DFT results

| Compound | Symmetry | Case | Method | Average electron effective mass [m₀] |
|---|---|---|---|---|
| Tl2InCrI6 | R-3 | - | r2SCAN | 1.75 |
| SiAsCl | Pnnm | - | r2SCAN+D4 | 0.36 |
| WSeS | P-3m1 | - | r2SCAN+rVV10, without spin-orbit coupling | 0.57 |
| LiAl7Si2N10 | P21 | - | r2SCAN | 0.46 |
| K2LuScS4 | P2/m | - | r2SCAN | 0.78 |
| GaSeCl | Pnnm | - | r2SCAN+D4 | 0.33 |
| cesium iodate | R3m | - | r2SCAN+rVV10 | 0.66 |
| NaBeAs | P4/nmm | - | r2SCAN | 0.46 |
| ZnInPS | Pmn21 | - | r2SCAN | 0.14 |
| ZrTiS6 | Pm | carriers: electrons | HSE06 with spin-orbit coupling where it matters | 0.79 |
| Li2TlAlS4 | I-4 | - | r2SCAN | 0.52 |
| NiAs-type manganese telluride | - | - | r2SCAN | 0.76 |
| CsZn4P3 | P4/mmm | - | r2SCAN | 0.25 |
| HgZn2Se2Br2 | P-4m2 | - | r2SCAN+rVV10 | 0.20 |
| InSn2Ta3O10 | P4/mmm | - | r2SCAN | 0.58 |
| BaYCuTe3 | Cmcm | - | r2SCAN+rVV10 | 0.51 |
| LiSi2N3 | Cmc21 | - | r2SCAN | 0.77 |
| Ga7As5Se2I2 | Imm2 | - | r2SCAN+rVV10 | 0.14 |
| (H3O)Ge2HBr2 | R3m | - | r2SCAN+rVV10 | 0.07 |
| MgGeTeO6 | P312 | - | r2SCAN | 0.39 |
| Li3PbSb3Te7 | R3 | - | r2SCAN+rVV10 | 0.20 |
| CrPS | Pmn21 | - | r2SCAN+rVV10 | 0.82 |
| SiH | Pnma | - | r2SCAN+D4 | 0.32 |
| PtGeTe | Pca21 | - | r2SCAN+D4 | 0.51 |